Calculated properties

Formula; Space group; System; Method; Lowest ω_opt(Γ) (< 0 if imaginary) [cm-1]
SnGe7; Pmm2; -; PBEsol; 54.31
HgTe; P6_3mc; -; PBE+D3; 13.37
rock-salt CdSe; -; +3.6% uniaxial strain along [111]; PBE; 73.84
TiSnS4; Imma; -; PBE; -138.3